First-principles data

* FeCoNi₂ [P4/mmm, no. 123]: r2SCAN meta-GGA DOS near E_F (about ±0.4 eV) 0.566 states/eV per atom, DOS spin polarization near E_F -52.28 %, largest on-site spin moment 2.963 μB
* CaNi₂Ga₂ [I4/mmm, no. 139], (100) surface, film 8.1 angstroms in thickness: HSE06 hybrid DFT DOS near E_F (about ±0.2 eV) 0.401 states/eV per atom
* Hf₃GeCN [P3̄m1, no. 164], Al-for-Ge substitution (Al(Ge)), on 1 of 6 sublattice sites: r2SCAN+D3(BJ) ΔE_sub 0.27 eV
* SnPt₃S₈, neutral Pt-on-S antisite (Pt(S)) (site 1 of 4) in a sheet, 36 atoms per supercell: HSE06 hybrid DFT (remark: doubtful) ionization energy 6.82 eV
* LiBiF4 [I41/a]: r2SCAN+D3(BJ)-ATM calculated minimum direct band gap 5.644 eV
* LiInSe₂ [R3̄m, no. 166], (112̄0) surface, film 11.7 angstroms in thickness: HISS CBM depth below vacuum 3.91 eV
* PtAuCuIn [I-4m2]: PET-OMat-S (machine-learned potential) E_form -0.22 eV per atom
* BaIrSbO₆ [P312, no. 149], (112̄0) surface, film 8.0 angstroms in thickness: DFT (PBEsol) surface energy γ 0.85 J/m^2
* VNi₃, (101̄0)-oriented film, ≈8-Å-thick layer: HSEsol DOS near E_F (about ±0.2 eV) 0.371 states/eV per atom
* Al₅GaSe₆ [Cm, no. 8]: HSE06+D3 ρ 3.726 g/cm³, ⟨d_NN⟩ 2.434 Å, cell parameter a 19.42 Å, lattice constant b 3.738 Å, c-axis lattice parameter 8.607 Å, cell angle beta (conventional cell) 104.5 deg
* Sr₃Ni [P6₃22, no. 182]: r2SCAN meta-GGA E_form 0.04 eV per atom
* Mg2Zn2Se3Te [Cm], (010) surface, 6.3 Å film: HSE06 hybrid DFT surface energy γ 0.41 J/m^2
* Pb5Se3Te2 [Immm], neutral Pb vacancy (site 1 of 3), 30-atom cell: DFT (PBEsol) calculated largest eigenvalue gap in the neighborhood of the Fermi level 0.446 eV, calculated highest occupied to lowest unoccupied eigenvalue gap 0.000 eV
* KNaGe2As2, (11-20) film, about 8 Å thick, with Ag for the outermost Na: HSE12s (remark: doubtful: the cells may differ in a second way, such as a distortion that only some of them made, so their differences needn't come from the stated change) calculated minimum direct band gap 1.174 eV
* HfAuN [R3̄m, no. 166], (112̄0) surface, film 10.5 angstroms in thickness: DFT (PBEsol) ionization energy 3.95 eV
* Cu2ZnSiSe4 [Pmn21], C substituting for Si, 1 in 4: r2SCAN meta-GGA ΔE_sub 4.07 eV